DFT results

With r2SCAN+rVV10, we obtain for Ag2GeO3 (Pnma) (no spin) a mean atomic volume of 14.0 A^3/atom.
With r²SCAN, we obtain for Co₃Ir₄Sb (P4/mmm) a ΔH_f of 0.08 eV per atom.
Calculations on Fe3GaO4F4 (P21/m) with r2SCAN+U yield a bulk modulus B_0 of 150 GPa.
Calculations on Fe2Pt5Al (P4/mmm) with r²SCAN (remark: the crystal is unstable) yield a negative of the reaction energy (−ΔE_r) with solid S of 1.19 eV per S atom.
Calculations on CrCoIrPdPtZn₃ (P4mm) with r²SCAN yield a ΔH_f of -0.29 eV per atom.
Calculations on Bi₂CuAlS₅ (Cmc2₁) with r2SCAN+rVV10 yield a crystal density of 5.53 g/cm³, an energy relative to competing phases of 69 meV atom⁻¹ and an E_coh of 3.76 eV per atom.
With HSE, we obtain for Y₂ScO₃N (R3m) a theoretical energy gap of 3.22 eV.
With r2SCAN+rVV10, we obtain for Pb2ZrO5 (P21/c) a theoretical energy gap of 1.72 eV.
With GGA-PBEsol, we obtain for Hf₂Ni₉Sn (P4/mmm) a ΔH_f of -0.43 eV per atom.
With r²SCAN, we obtain for Fe₂OsAl (P4₂/mmc) a ΔH_f of -0.19 eV per atom.
With r2SCAN+U, we obtain for CaBiFeO4 (P212121) a maximum local magnetic moment of 3.88 μ_B, a magnetization of 0.00 T and an energy of the lowest non-ferromagnetic order relative to the ferromagnetic state of -164 meV per magnetic atom.
With r²SCAN, we obtain for Si3BN5 (P-62c) a magnetization M of 0.00 μB per atom.
With r2SCAN+rVV10, we obtain for beta-carbon nitride a magnetization M of 0.00 μB per atom.
Calculations on ZnSnWSe₅ (P3m1) with r2SCAN+rVV10 yield a ΔH_f of -0.38 eV per atom.
Calculations on ZrAs₂Se₅ (P1̄) with r2SCAN+rVV10 yield a ΔH_f of -0.66 eV per atom.
With r2SCAN+rVV10, we obtain for CuRuO5 (P21212) a maximum local magnetic moment of 0.64 μ_B, a magnetization of 0.00 T and a magnitude of the spin polarization at the Fermi level of 0.00 %.
Calculations on SrB₂O₃F₂ (P321) with HSE yield a theoretical smallest valence-to-conduction band separation at the same k-point of 9.22 eV, a crystal density of 4.14 g/cm³ and an energy relative to competing phases of 76 meV atom⁻¹.
With r²SCAN, we obtain for Sc₃VFe₅ (R3̄m) a bulk modulus B_0 of 106 GPa.
Calculations on VN (P63/mmc) with r²SCAN yield a crystal density of 6.11 g/cm³, an energy relative to competing phases of 112 meV atom⁻¹, an E_coh of 5.97 eV per atom and a DOS(E_F) of 0.34 per eV per atom. Experimentally, VN (cubic, Fm-3m) has a density of 6.11 g/cm³. Experimentally, VN (rock-salt, Fm-3m) has a cohesive energy of 6.25 eV per atom.
With r²SCAN, we obtain for Zr₃N (Cmmm) a crystal density of 6.57 g/cm³, an E_coh of 6.51 eV per atom and a DOS(E_F) of 0.496 per eV per atom.
Calculations on the (011) surface of Ca2MnNbO6 (P1) with r²SCAN yield an E_surf of 1.18 J m⁻².
Calculations on Cr₂NbN₂ (C2/m) with r2SCAN+rVV10 yield a mean atomic volume of 11.1 A^3/atom.
With r²SCAN, we obtain for Sr₂LaScO₅ (P2₁2₁2₁) a crystal density of 5.20 g/cm³, an energy relative to competing phases of 42 meV atom⁻¹ and an E_coh of 6.27 eV per atom.
Calculations on Mn₇As₃ (P4/nmm) with r2SCAN+rVV10 yield a crystal density of 6.77 g/cm³, an energy relative to competing phases of 7 meV atom⁻¹, an E_coh of 3.68 eV per atom and a DOS(E_F) of 0.42 per eV per atom.